First-principles data

crystal	theory	shortest bond from adsorbate Ti to surface Si [Å]	shortest bond from adsorbate Ti to surface Ti [Å]	shortest bond from adsorbate C to surface Si [Å]	shortest bond from adsorbate C to surface Ti [Å]	longest Ti-C bond length within the adsorbate [Å]	longest C-C bond length within the adsorbate [Å]
Ti(cyclo[CCHCHCHCH])Cp adsorbed on Si-terminated C49-TiSi2(021) (axes a < c < b)	rev-vdW-DF2	2.62	3.06	1.96	2.38	2.44	1.46